ordered BeHg<sub>0.5</sub>Zn<sub>0.5</sub>Se<sub>2</sub> in Cm ([100], [010] shear strain component = +5.4%) was studied in HSE, where its calculated smallest direct gap equals 2.046 eV.
Within vdW-DF3-opt1, Cs3Au2Br in Immm is found to have a lowest optical phonon at the zone centre (negative if imaginary) of 23.21 cm⁻¹.
MgZn3S3Se in R3m was studied in AM05, where its volume equals 21 Å³/atom.
Within vdW-DF-cx, Cu<sub>2</sub>InPd<sub>2</sub>Sn in I4mm (+1.6% equibiaxial strain in (110), other strain components zero) is found to have a density of states within about 0.2 eV of the Fermi level of 0.402 states/eV per atom.
Within r2SCAN+D3(BJ), InLiSSe in I2<sub>1</sub>2<sub>1</sub>2<sub>1</sub> is found to have a calculated band gap of 2.5 eV.
Within GGA-PBEsol, AsI<sub>5</sub>Sr<sub>4</sub> in C2/m is found to have an energy of formation of -1.8 eV/atom.
LiFe2IO6 in R3 was studied in MVS, where its largest spin moment on one atom equals 4.011 μB.
Within GLLB-SC, Cd2AsI in I-42d (at 3 GPa) is found to have a calculated band gap of 1.6 eV.
Within LDA, Mg6Se5S in P-62m (remark: doubtful: it includes the strain energy of another functional's geometry) is found to have an energy of mixing from MgSe and MgS in the P63/mmc structure of 6.017 meV/atom.
KNaLi2S2 in P4mm was studied in r²SCAN, where its energy of formation equals -1.4 eV/atom.
Within HISS, Au<sub>2</sub>S<sub>3</sub>Si in Cmc2<sub>1</sub> is found to have a calculated smallest direct gap of 2.625 eV.
MgSr<sub>5</sub> in P-62m (lattice fixed to that of Ca<sub>5</sub>Mg) was studied in HSE (remark: doubtful: the average over energy may be far from the value at the Fermi level itself, and can even change the other way), where its density of states within about 0.2 eV of the Fermi level equals 0.756 states/eV per atom.
Within optB88-vdW, CaZrO3 in Cmcm is found to have a hole mass (harmonic mean over directions) of 0.985 m_e.
ordered Mg<sub>2</sub>RhSn<sub>0.5</sub>Ge<sub>0.5</sub> in P-6m2 was studied in r²SCAN, where its lattice constant a equals 4.404 Å, its lattice constant c equals 8.723 Å, its density equals 5.603 g/cm³ and its mean distance to the nearest neighbour equals 2.705 Å.
Al<sub>3</sub>AsP<sub>2</sub> in P3m1 (uniaxially strained by +1.5% along [1-100], zero transverse strain) was studied in HSE, where its calculated smallest direct gap equals 3.128 eV.
Within GGA-PBEsol, AgO<sub>2</sub>Sb in C2/c is found to have a mean electron mass of 0.70 m_e.
Within GGA-PBEsol, MnFeInGa in Pmmm is found to have a volume of 14 Å³/atom.
As<sub>4</sub>Ga<sub>2</sub>MgSn in I-42m was studied in PET-MAD-S 1.6 (machine-learned potential), where its volume equals 25 Å³/atom.
Within PBEsol+DMFT, Fe2C in I4/mcm is found to have a largest lasting moment of a d shell in the paramagnet of 0.966 μB, a largest instantaneous moment of a d shell of 1.998 μB and a mass enhancement of the quasiparticles of 2.427.
Within SCAN, Ga<sub>4</sub>ScTi<sub>2</sub> in I4/mmm is found to have a calculated band gap of 0.0 eV.
Within MACE-MPA-0+D3(BJ) (machine-learned potential), ordered Sn<sub>0.75</sub>Ge<sub>0.25</sub>S<sub>0.5</sub>Se<sub>1.5</sub> in P3m1 (-0.8% isotropic strain within the (0001) plane) is found to have an energy relative to the unstrained cell of 1.246 meV/atom and a mean in-plane stress, positive in tension of -1.063 GPa.
BaILuO<sub>6</sub> in P312 was studied in MACE-MPA-0 (machine-learned potential), where its bulk modulus equals 72 GPa.
AgCuGa<sub>2</sub>S<sub>2</sub>Se<sub>2</sub> in P1 was studied in MACE-MPA-0 (machine-learned potential), where its bulk modulus equals 58 GPa.
Within r2SCAN+SOC, ordered In<sub>0.5</sub>Al<sub>0.25</sub>Ga<sub>0.25</sub>Te in I-42m is found to have a calculated band gap of 0.0 eV.
Within HSE, LiCaCO3F in P-6m2 is found to have an energy of formation of -2.4 eV/atom.
Within GGA-PBEsol, SeSiY<sub>2</sub> in R-3m is found to have a phonon-limited resistivity at 300 K of 31 μΩ cm.
Co7Al in Fm-3m (+0.75% uniaxial strain along [001]) was studied in r²SCAN, where its lowest optical phonon at the zone centre (negative if imaginary) equals 133.0 cm⁻¹.
ordered In<sub>0.2</sub>Al<sub>0.8</sub>P<sub>0.2</sub>As<sub>0.8</sub> in Cm was studied in PET-OMAD-S (machine-learned potential), where its shear modulus (Hill average) equals 34.36 GPa, its Young's modulus (Hill average) equals 88.08 GPa, its Poisson's ratio (Hill average) equals 0.282, its Vickers hardness (empirical estimate) equals 5.189 GPa, its longitudinal speed of sound in a polycrystal equals 5.354 km/s and its transverse speed of sound in a polycrystal equals 2.952 km/s.
Within r2SCAN+D3(BJ), AsHgSbSn in R3m is found to have a volume of 31 Å³/atom.
Within rev-vdW-DF2, GeMn<sub>2</sub> in P6<sub>3</sub>/mmc is found to have a net moment of 1.4 μB/atom.
HgPbS<sub>2</sub> in P-4m2 (P = 2 GPa) was studied in LDA, where its volume equals 28 Å³/atom.
Within SevenNet-l3i5 (machine-learned potential), ordered SnS<sub>0.25</sub>Se<sub>0.5</sub>Te<sub>0.25</sub> in P4/mmm (remark: without LO-TO splitting) is found to have a top optical phonon of 164 cm-1.